Computed values

With transition-state theory on r2SCAN+rVV10, we obtain for the reaction Ru(PhEt)(Et-chd) → Ru(PhEt)* + Et-chd (Ru(PhEt)(Et-chd) = (1-ethyl-1,4-cyclohexadiene)(ethylbenzene)ruthenium) at a full inhibitor layer of acetic acid (bound by AcOH + OH* → C2H3O2* + H2O; 3.4 per nm²), less one molecule per cell, on a-SiO2 (4.1 OH/nm²) (1.45 nm² cell, gas at 10 Pa) (remark: not checked against measurements; crowded by its periodic images; from a constrained structure, not a true saddle; one patch of a glass that a learned potential made; the constraint may raise the top; the slab has a lower form; the true top may be higher; with estimated vibrations) an Arrhenius activation energy referenced to the adsorbed state at 250 °C of 2.47 eV, a log10 of the frequency factor for reaction of the adsorbed molecule in s⁻¹ at 250 °C of 13.1 and a log10[k(250 °C)/s⁻¹] for the adsorbed precursor state reacting of -10.7.
Calculations on the reaction O-H* + Ru(EtCp)(dmpd) → O-Ru(EtCp)* + Hdmpd (Ru(EtCp)(dmpd) = (2,4-dimethylpentadienyl)(ethylcyclopentadienyl)ruthenium) on β-Si3N4(0001) with surface group densities of 6.0 nm⁻² (OH) and 6.0 nm⁻² (NH) (1.50 nm² cell, gas at 10 Pa) with transition-state theory on HSE06-D3(BJ)//r2SCAN+rVV10 (remark: r2SCAN+rVV10 missed its lab check on sticking probabilities; the slab has a lower form) yield an Arrhenius activation energy referenced to the adsorbed state at 250 °C of 1.18 eV, a log10[k(250 °C)/s⁻¹] for the adsorbed precursor state reacting of 1.2, a log10(k_rev/s⁻¹) at 250 °C of 9.7 and a log10 of the reaction probability per impingement at T = 250 °C of -9.5.
Calculations on the reaction Hf(NMe2)4 → C8H23HfN4* + H* (by C-H scission; Hf(NMe2)4 = tetrakis(dimethylamido)hafnium) at a full inhibitor layer of 1,2-ethanedithiol (bound by ethanedithiol → C2H4* + 2 S* + H2; 2.0 per nm²) on clean tungsten (110) surface (1.48 nm² cell, gas at 10 Pa) with transition-state theory on r2SCAN+rVV10 (remark: not checked against measurements; the inhibitors move aside, over an unknown barrier; with estimated vibrations) yield an Arrhenius activation energy referenced to the adsorbed state at 250 °C of 0.38 eV, a log10 of the frequency factor for reaction of the adsorbed molecule in s⁻¹ at 250 °C of 13.1, a log10[k(250 °C)/s⁻¹] for the adsorbed precursor state reacting of 9.4, a log10(k_rev/s⁻¹) at 250 °C of 6.8 and a log10 of the reaction probability per impingement at T = 250 °C of -3.0.